At the PBE0-D3(BJ)/SMD//B3LYP-D4 with 12 explicit outer waters level, the aqueous equilibrium [Pt(OH)4(H2O)2] + HSO4⁻ + H⁺ ⇌ [Pt(SO4)(OH)2(H2O)3] + H2O (ligand, in any protonation state: sulfate) (remark: not checked against measurements, and ωB97M-V/SMD's mean absolute error on binding constants is 2.5 log units) shows a log10(Keq) at T = 25 °C of 4.4. According to ωB97M-V/C-PCM//B3LYP-D4 with no outer waters, the complexation of aqueous [Hf(C5H7O2)(OH)3(H2O)] by C5H8O2 to form [Hf(C5H7O2)2(OH)2(H2O)] with loss of H2O (ligand, in any protonation state: acetylacetonate) (remark: not checked against measurements, and ωB97M-V/SMD's mean absolute error on binding constants is 9.3 log units) has a log10(Keq) at T = 25 °C of 4.3. At the ωB97M-V/SMD//B3LYP-D4 with 12 explicit outer waters level, the aqueous equilibrium [Pt(OH)4(H2O)2] + NH3 ⇌ [Pt(NH3)(OH)4(H2O)] + H2O (remark: not checked against measurements, and ωB97M-V/SMD's mean absolute error on binding constants is 2.5 log units) shows a log10(Keq) at T = 25 °C of 12.7 and a ΔG° of reaction at 25 °C of -72.6 kJ/mol. At the ωB97M-V/SMD//B3LYP-D4 with 12 explicit outer waters level, the reaction of [Zr(OH)4(H2O)2] with C6H6O3 in water to give [Zr(C6H5O3)(OH)3(H2O)] and 2 H2O (ligand, in any protonation state: maltolate) (remark: not checked against measurements, and ωB97M-V/SMD's mean absolute error on binding constants is 2.5 log units) shows a log10(Keq) at T = 25 °C of 7.1 and a ΔG° of reaction at 25 °C of -40.3 kJ/mol. According to ωB97M-V/SMD//B3LYP-D4 with no outer waters, the ligand-exchange equilibrium [SiO(OH)3]⁻ + C6H6O ⇌ [SiO(C6H5O)(OH)2]⁻ + H2O in water (ligand, in any protonation state: phenolate) (remark: not checked against measurements, and ωB97M-V/SMD's mean absolute error on binding constants is 9.3 log units) has a log10(Keq) at T = 25 °C of -2.7 and a ΔG° of reaction at 25 °C of 15.6 kJ/mol. At the r2SCAN-D4/SMD//B3LYP-D4 with no outer waters level, the reaction of [TaO(OH)3(H2O)2] with C6H15NO3 in water to give [Ta(C6H12NO3)(OH)2] and 4 H2O (ligand, in any protonation state: triethanolamine) (remark: not checked against measurements, and ωB97M-V/SMD's mean absolute error on binding constants is 9.3 log units) shows a log10(Keq) at T = 25 °C of 14.4. At the ωB97M-V/SMD//B3LYP-D4 with no outer waters level, the complexation of aqueous [MoO(OH)3(H2O)] by C5H8O2 to form [MoO(C5H7O2)(OH)2(H2O)] with loss of H2O (ligand, in any protonation state: acetylacetonate) (remark: not checked against measurements, and ωB97M-V/SMD's mean absolute error on binding constants is 9.3 log units) shows a log10(Keq) at T = 25 °C of 4.5 and a ΔG° of reaction at 25 °C of -25.8 kJ/mol.